Simulation summary

| formula | system | method | remark | result |
|---|---|---|---|---|
| SiC(11-20) (4H polytype, otherwise H-capped) | band of the bend of SiH bonded to three C (mixed with the motion of the slab's own bonds; skeletal bend at C bonded to four Si; the 2nd highest in wavenumber of 3 such; 8 modes per cell) at the reacting site after the step SiH4(g) → SiH3* + H* (at two bonded surface atoms (bare Si and bare C)), A_cell = 1.1 nm² | GGA-PBEsol | not checked against measurements; the product may have lower forms; less sure, as it couples to atoms that were held | infrared intensity per cell for polarization perpendicular to the surface 17 km/mol |
| H-terminated Si(110) (apart from the reaction site) | band of the antisymmetric Si-H stretch of SiH2 bonded to Cl and Si (one mode per cell) at the reacting site after the step SiH2Cl2(g) → SiH2Cl* + Cl* (at two bonded surface atoms (bare Si and bare Si)), A_cell = 1.3 nm² | GGA-PBEsol | not checked against measurements; the product may have lower forms | infrared intensity per cell for polarization perpendicular to the surface 0.9 km/mol |
| α-cristobalite SiO₂(101) surface with 4.9 single silanol groups per nm² | band of the Si-H stretch of SiH2 bonded to two O (2 modes per cell) at the reacting site after the step O-SiH3* + H2O → O-SiH2(OH)* + H2 (earlier: SiH3(NiPr2) binds at O-H and loses NiPr2 as HNiPr2), A_cell = 1.6 nm² | GGA-PBEsol | not checked against measurements; the product may have lower forms; rough, from few k-points | in-plane IR intensity per cell (x + y) 160 km/mol |
| amorphous HfO2 with 6.7 OH per nm² | band of the torsion of OH bonded to Hf (mixed with the bend of OH bonded to two Hf; the higher in wavenumber of 2 such; one mode per cell), 1.2 nm² cell | r2SCAN+rVV10 | not checked against measurements; one small patch, and a learned potential made the glass | infrared intensity per cell for polarization perpendicular to the surface 56 km/mol |
| clean AlAs(110) | band of the As-H stretch of AsH bonded to Al and C (one mode per cell) at the reacting site after the step AsH2C(CH3)3(g) → AsHC(CH3)3* + H* (at two bonded surface atoms (bare Al and bare As)), A_cell = 1.4 nm² | GGA-PBEsol | not checked against measurements; the product may have lower forms | infrared intensity per cell for polarization perpendicular to the surface 2.1 km/mol |
| β-phase Si₃N₄ (0001) surface with areal densities of 6.0 NH₂/nm² and 6.0 NH/nm² | band of the antisymmetric Si-N stretch of N bonded to Hf and two Si (one mode per cell) at the reacting site before the step N-HfCl3* + NH3 → N-HfCl2(NH2)* + HCl (earlier: HfCl4 binds at N-H and loses Cl as HCl), A_cell = 1.5 nm² | rev-vdW-DF2 | not checked against measurements | infrared intensity per cell for polarization perpendicular to the surface 56 km/mol |
| bare AlN(10-10) | band of the antisymmetric Al-N stretch of N bonded to two Al and Mo (mixed with the skeletal bend at Mo bonded to Cl, N and two O; one mode per cell) at the reacting site after the step MoO2Cl2 → MoO2Cl* + Cl*, A_cell = 0.9 nm² | rev-vdW-DF2 | not checked against measurements; the product may have lower forms | infrared intensity per cell for polarization perpendicular to the surface 0.0 km/mol |
| hydroxylated α-Al2O3(0001), with 15.3 bridging OH per nm² | band of the bend of OH bonded to two Al (the highest in wavenumber of 3 such; 4 modes per cell) at the reacting site after the step O-H* + MoF6 → O-MoF5* + HF, 1.4 nm² cell | GGA-PBEsol | not checked against measurements; the product may have lower forms | infrared intensity per cell for polarization perpendicular to the surface 34 km/mol |
| H-covered In0.5Ga0.5P(001)-2×2 | band of the bend of PH bonded to Ga, In and P (the lower in wavenumber of 2 such; one mode per cell) at the reacting site before the step PH3(g) + H* → PH2* + H2(g) (at a surface P atom; with one H on each dimer), A_cell = 1.3 nm² | GGA-PBEsol | not checked against measurements; rough, from few k-points | in-plane IR intensity per cell (x + y) 180 km/mol |
| GaN(0001) with NH₂ and NH₃ coadsorbed in a 3:1 ratio and occupying all top-layer Ga sites | band of the Ga-N stretch of NH2 bonded to Ga (mixed with the torsion of NH2 bonded to Ga; motion of the slab's own bonds; 10 modes per cell), A_cell = 1.0 nm² | GGA-PBEsol | not checked against measurements; the slab has an unscreened polarization field; rough, from few k-points | in-plane IR intensity per cell (x + y) 190 km/mol |
| adsorbate-free Ru(0001) | band of the rock of CH2 bonded to C and S (mixed with the rock of CH3 bonded to C; one mode per cell) at the reacting site after the step EtSH → SEt* + H* (EtSH dissociates at a bond to H), A_cell = 1.0 nm² | r2SCAN+rVV10 | not checked against measurements; the product may have lower forms | infrared intensity per cell for polarization perpendicular to the surface 0.0 km/mol |
| adsorbate-free Cu(111) | band of the C-C stretch of CH bonded to two C (mixed with the bend of CH bonded to two C; the 3rd highest in wavenumber of 3 such; one mode per cell) at the reacting site after the step aniline → NHPh* + H* (aniline dissociates at a bond to H), A_cell = 0.9 nm² | r2SCAN+rVV10 | not checked against measurements; the product may have lower forms | infrared intensity per cell for polarization perpendicular to the surface 0.0 km/mol |
| 2×1-reconstructed (100) face of germanium with one hydrogen atom chemisorbed on every dimer atom | band of the bend of GeH bonded to three Ge (2 modes per cell) at the reacting site after the step Ge-H* + HfCl4 → Ge-HfCl3* + HCl, A_cell = 1.3 nm² | r2SCAN+rVV10 | not checked against measurements; this method's intensities are noisy on Si and Ge, and weak ones by twofold or more; the product may have lower forms | infrared intensity per cell for polarization perpendicular to the surface 1.2 km/mol |